DFT (r2SCAN) gives Na2GdTbO4 (I-4m2, no. 119) a m_h (∥ ab) of 0.84 m_e.

r2SCAN+rVV10 predicts that Sr2PbSnSe4 (P2/m, no. 10) has a m* of holes at 3° from the normal to (001) of 0.36 m_e, a hole eff. mass (3° from a) of 0.47 m_e and a b-axis hole mass m_h,b of 0.49 m_e.

DFT (r2SCAN) predicts that Li2CaPuO6 (R-3, no. 148) has a m_h (∥ ab) of 4.5 m_e and a hole eff. mass (c direction) of 6.1 m_e.

r2SCAN+rVV10 predicts that C12H10BiBr3N2 (P-1, no. 2) has an effective mass of holes in a direction inclined at 15° to [10−1] of 2.6 m_e, an effective mass of holes in a direction inclined at 19° to [101] of 3.8 m_e and a m_h* (12° from b) of 9.2 m_e.

DFT (r2SCAN) gives LiPbPO4 (Pna21, no. 33) a hole eff. mass (a direction) of 2.8 m_e and a hole eff. mass (c direction) of 4.7 m_e.

r2SCAN+rVV10 predicts that KInCl3 (P-3, no. 147) has a m_h (∥ ab) of 3.1 m_e and a hole eff. mass (c direction) of 4.3 m_e.

r2SCAN+rVV10 gives Tl3AsS3 (R3m, no. 160) a m_h (∥ ab) of 1.3 m_e and a hole eff. mass (c direction) of 0.38 m_e.

r2SCAN+U gives MgCrP2O7 (P-1, no. 2) an effective mass of holes in a direction inclined at 6° to [01−1] of 17 m_e and a hole eff. mass (13° from a) of 33 m_e.

r2SCAN+rVV10 gives Ag2MoO2F4 (C2/m, no. 12) an effective mass of holes in a direction inclined at 21° to [101] of 0.76 m_e, a b-axis hole mass m_h,b of 1.6 m_e and an effective mass of holes in a direction inclined at 18° to [10−1] of 43 m_e.

r2SCAN+rVV10 predicts that KTlCuCl3 (Cmcm, no. 63) has a hole eff. mass (a direction) of 3.5 m_e, a hole eff. mass (c direction) of 3.7 m_e and a b-axis hole mass m_h,b of 21 m_e.

DFT (r2SCAN) gives SrMg2CrN4 (Pmn21) a hole eff. mass (c direction) of 1.3 m_e, a b-axis hole mass m_h,b of 3.1 m_e and a hole eff. mass (a direction) of 3.2 m_e.

DFT (r2SCAN) gives Li2Ca2Si5O13 (P-1, no. 2) a hole eff. mass (7° from a) of 14 m_e and a m_h* (7° from b) of 42 m_e.

r2SCAN+rVV10 gives P2H (C2/m, no. 12) a hole eff. mass (5° from a) of 0.32 m_e, a m* of holes at 5° from the normal to (001) of 0.55 m_e and a b-axis hole mass m_h,b of 1.1 m_e.

r2SCAN+rVV10 gives KSbS2 (C2/c, no. 15) a hole eff. mass (20° from a) of 0.57 m_e, a b-axis hole mass m_h,b of 0.79 m_e and a m* of holes at 20° from the normal to (001) of 2.0 m_e.

r2SCAN+rVV10 predicts that Cs2Tl3InBr6 (C2/m, no. 12) has a hole eff. mass (c direction) of 0.55 m_e, a b-axis hole mass m_h,b of 0.57 m_e and a m_h* (⊥ bc plane) of 22 m_e.

DFT (r2SCAN) gives CoGaAlS4 (P4122, no. 91) a m_h (∥ ab) of 8.0 m_e and a hole eff. mass (c direction) of 4.6 m_e.